Simulation summary

diamond-cubic Ge, Al-Al pair (Al_Ge–Al_Ge), total spin moment of 1 μB in the -1 charge state and 0 μB in the -2 charge state
functional: DD-r²SCAN
remark: the pair isn't bound at some charges; the carrier changes its orbital on the way; such barriers missed their lab check, and real ones can be far lower
classical thermal barrier for electron capture from the 1D configuration-coordinate model, starting charge state -1: 0.08 eV

wurtzite AlN (space group P63mc), Mn on Al's site, net spin 3 μB at charge +1 and 4 μB at charge 0
functional: r2SCAN
remark: from an extrapolated curve; such barriers missed their lab check, and real ones can be far lower
Eb,p (classical, CC diagram, q = 0 before capture): 0.11 eV

HfO2 (space group Pca21), In on Hf's site, net spin 0 μB at charge -1 and 1 μB at charge -2
functional: HSE06
remark: one charge is never the lowest (negative U); from an extrapolated curve; such barriers missed their lab check, and real ones can be far lower
classical thermal barrier for electron capture from the 1D configuration-coordinate model, starting charge state -1: 0.21 eV
electron capture barrier from Marcus theory (initial charge state -1): 0.23 eV

anatase TiO2 (space group #141), Co-for-Ti substitution (Co_Ti), total spin moment of 2 μB in the +1 charge state and 1 μB in the 0 charge state
functional: DD-r²SCAN
remark: the same atoms are lower as another defect; a lower electronic state was found; the carrier changes its orbital on the way; the host also self-traps holes; from an extrapolated curve; such barriers missed their lab check, and real ones can be far lower
Eb,p (classical, CC diagram, q = 0 before capture): 0.01 eV

Si-I, C-Na pair (C_Si–Na_i), total spin moment of 0 μB in the +1 charge state and 1 μB in the 0 charge state
functional: HSE06
remark: one charge is never the lowest (negative U); the pair isn't bound at some charges; one vibration describes it poorly; from an extrapolated curve; such barriers missed their lab check, and real ones can be far lower
classical thermal barrier for electron capture from the 1D configuration-coordinate model, starting charge state +1: 0.34 eV

zincblende BN, C-for-N substitution (C_N), total spin moment of 0 μB in the +1 charge state and 1 μB in the 0 charge state
functional: r2SCAN
remark: one charge would lose its carrier to a band; such barriers missed their lab check, and real ones can be far lower
Eb,p (classical, CC diagram, q = 0 before capture): 0.13 eV

HfSiO4 (space group #141), Sb-for-Hf substitution (Sb_Hf), total spin moment of 1 μB in the -4 charge state and 0 μB in the -5 charge state
functional: DD-r²SCAN
remark: one charge is never the lowest (negative U); it has rearranged away from the named sites; an unsure charge correction; such barriers missed their lab check, and real ones can be far lower
classical thermal barrier for electron capture from the 1D configuration-coordinate model, starting charge state -4: 0.00 eV
electron capture barrier from Marcus theory (initial charge state -4): 0.00 eV

rutile SnO2 (space group #136), C-for-O substitution (C_O), total spin moment of 0 μB in the 0 charge state and 1 μB in the -1 charge state
functional: DD-r²SCAN
remark: one charge is never the lowest (negative U); a lower electronic state was found; such barriers missed their lab check, and real ones can be far lower
classical thermal barrier for electron capture from the 1D configuration-coordinate model, starting charge state 0: 0.09 eV
electron capture barrier from Marcus theory (initial charge state 0): 0.09 eV
Eb,p (classical, CC diagram, q = -1 before capture): 0.96 eV
Eb (Marcus), hole capture, q = -1: 0.86 eV

4H-SiC (space group #186), As-Cl pair (As_Si–Cl_C), Si at the h site, C at the k site, total moment 0 μB for q = +2 and 1 μB for q = +1, metastable geometry for q = +1
functional: r2SCAN
remark: such barriers missed their lab check, and real ones can be far lower
Eb,p (classical, CC diagram, q = +1 before capture): 1.07 eV
Eb (Marcus), hole capture, q = +1: 0.97 eV

β-Ga2O3, N-vacancy pair (N_O–V_Ga), CN(Ga site) = 4 O at 1.84 Å on average, CN(O site) = 3 Ga at 1.87 Å on average, total moment 0 μ_B in the -2 charge state and 1 μ_B in the -3 charge state
functional: r2SCAN
remark: one charge is never the lowest (negative U); a lower electronic state was found; the pair isn't bound at some charges; one vibration describes it poorly; such barriers missed their lab check, and real ones can be far lower
classical thermal barrier for electron capture from the 1D configuration-coordinate model, starting charge state -2: 0.48 eV

ordered Hf0.5Zr0.5O2 (space group #7), N-for-O substitution (N_O), O site, CN = 2 Hf + 1 Zr, ⟨d⟩ = 2.11 Å, M = 1 μB (q = +2) and 0 μB (q = +1), metastable geometry for q = +1
functional: HSE06
remark: the host also self-traps holes; such barriers missed their lab check, and real ones can be far lower
Eb,p (classical, CC diagram, q = +1 before capture): 0.18 eV
Eb (Marcus), hole capture, q = +1: 0.17 eV

Si2N2O (space group Cmc21), Bi on Si's site, net spin 0 μB at charge +1 and 1 μB at charge 0
functional: HSE06
remark: such barriers missed their lab check, and real ones can be far lower
Eb,p (classical, CC diagram, q = 0 before capture): 0.16 eV
Eb (Marcus), hole capture, q = 0: 0.11 eV

InGaZnO4 (space group #10), Li-N pair (Li_Zn–N_O), ordered cation arrangement, O site bonded to 2 Ga and 2 Zn at 2.03 Å on average, net magnetization 1 μB (q = +1), 0 μB (q = 0)
functional: HSE06
remark: one charge is never the lowest (negative U); from an extrapolated curve; such barriers missed their lab check, and real ones can be far lower
Eb,p (classical, CC diagram, q = 0 before capture): 0.02 eV

beta-Si3N4, Al-C pair (Al_Si–C_Si), total spin moment of 1 μB in the -2 charge state and 0 μB in the -3 charge state
functional: r2SCAN
remark: the pair isn't bound at some charges; such barriers missed their lab check, and real ones can be far lower
classical thermal barrier for electron capture from the 1D configuration-coordinate model, starting charge state -2: 0.18 eV
electron capture barrier from Marcus theory (initial charge state -2): 0.12 eV
Eb (Marcus), hole capture, q = -3: 0.71 eV

wurtzite ZnO (space group #186), Co-for-Zn substitution (Co_Zn), total spin moment of 4 μB in the +1 charge state and 3 μB in the 0 charge state
functional: DD-r²SCAN
remark: such barriers missed their lab check, and real ones can be far lower
classical thermal barrier for electron capture from the 1D configuration-coordinate model, starting charge state +1: 0.26 eV
electron capture barrier from Marcus theory (initial charge state +1): 0.25 eV
Eb,p (classical, CC diagram, q = 0 before capture): 0.07 eV
Eb (Marcus), hole capture, q = 0: 0.07 eV

bixbyite In2O3, N-H pair (N_O–H_i), spin magnetic moments of 1 and 0 μB in charge states +1 and 0, respectively, metastable in charge state +1
functional: HISS
remark: one charge is never the lowest (negative U); the host also self-traps holes; such barriers missed their lab check, and real ones can be far lower
Eb,p (classical, CC diagram, q = 0 before capture): 0.03 eV
Eb (Marcus), hole capture, q = 0: 0.01 eV

α-GaN, In-N pair (In_Ga–N_i), total spin moment of 1 μB in the 0 charge state and 0 μB in the -1 charge state
functional: HSE06
remark: the pair isn't bound at some charges; such barriers missed their lab check, and real ones can be far lower
classical thermal barrier for electron capture from the 1D configuration-coordinate model, starting charge state 0: 0.03 eV
electron capture barrier from Marcus theory (initial charge state 0): 0.03 eV
Eb,p (classical, CC diagram, q = -1 before capture): 1.51 eV
Eb (Marcus), hole capture, q = -1: 0.94 eV

monoclinic ZrO2, Mg-for-Zr substitution (Mg_Zr), total spin moment of 1 μB in the +1 charge state and 0 μB in the 0 charge state
functional: r2SCAN
remark: the same atoms are lower as another defect; the host also self-traps holes; from an extrapolated curve; such barriers missed their lab check, and real ones can be far lower
Eb,p (classical, CC diagram, q = 0 before capture): 0.11 eV
Eb (Marcus), hole capture, q = 0: 0.14 eV

α-Al2O3, Ge-for-Al substitution (Ge_Al), total spin moment of 1 μB in the 0 charge state and 0 μB in the -1 charge state
functional: r2SCAN
remark: one charge is never the lowest (negative U); such barriers missed their lab check, and real ones can be far lower
classical thermal barrier for electron capture from the 1D configuration-coordinate model, starting charge state 0: 0.14 eV
electron capture barrier from Marcus theory (initial charge state 0): 0.15 eV
Eb,p (classical, CC diagram, q = -1 before capture): 1.88 eV
Eb (Marcus), hole capture, q = -1: 1.25 eV

α-quartz SiO2 (space group P3221), F on O's site next to Hf on Si's site, net spin 1 μB at charge 0 and 0 μB at charge -1, in a metastable form at charge -1
functional: r2SCAN
remark: it has rearranged away from the named sites; one charge is never the lowest (negative U); one vibration describes it poorly; such barriers missed their lab check, and real ones can be far lower
classical thermal barrier for electron capture from the 1D configuration-coordinate model, starting charge state 0: 0.11 eV
electron capture barrier from Marcus theory (initial charge state 0): 0.12 eV
Eb,p (classical, CC diagram, q = -1 before capture): 1.17 eV
Eb (Marcus), hole capture, q = -1: 0.57 eV

bixbyite Y2O3, vanadium-for-Y substitution, on Y bonded to 6 O at 2.28 Å on average, magnetization 2 μB per cell at charge 0 and 3 μB per cell at charge -1
functional: r2SCAN
remark: the host also self-traps holes; from an extrapolated curve; such barriers missed their lab check, and real ones can be far lower
Eb,p (classical, CC diagram, q = -1 before capture): 1.24 eV

zincblende AlAs, Ti-for-Al substitution (Ti_Al), total spin moment of 0 μB in the +1 charge state and 1 μB in the 0 charge state
functional: r2SCAN
remark: such barriers missed their lab check, and real ones can be far lower
classical thermal barrier for electron capture from the 1D configuration-coordinate model, starting charge state +1: 1.54 eV
electron capture barrier from Marcus theory (initial charge state +1): 1.36 eV
Eb,p (classical, CC diagram, q = 0 before capture): 0.63 eV
Eb (Marcus), hole capture, q = 0: 0.58 eV

rhombohedral LaAlO3, N-for-O substitution (N_O), spin magnetic moments of 0 and 1 μB in charge states +3 and +2, respectively, metastable in charge state +3
functional: DD-r²SCAN
remark: a lower electronic state was found; one charge is never the lowest (negative U); one vibration describes it poorly; from an extrapolated curve; such barriers missed their lab check, and real ones can be far lower
classical thermal barrier for electron capture from the 1D configuration-coordinate model, starting charge state +3: 0.00 eV

zincblende ZnSe, Ge-for-Zn substitution (Ge_Zn), total spin moment of 1 μB in the +1 charge state and 0 μB in the 0 charge state
functional: HISS
remark: from an extrapolated curve; such barriers missed their lab check, and real ones can be far lower
classical thermal barrier for electron capture from the 1D configuration-coordinate model, starting charge state +1: 0.33 eV

zincblende GaP, As-for-Ga substitution (As_Ga), total spin moment of 0 μB in the +2 charge state and 1 μB in the +1 charge state
functional: r2SCAN
remark: the same atoms are lower as another defect; from an extrapolated curve; such barriers missed their lab check, and real ones can be far lower
classical thermal barrier for electron capture from the 1D configuration-coordinate model, starting charge state +2: 1.92 eV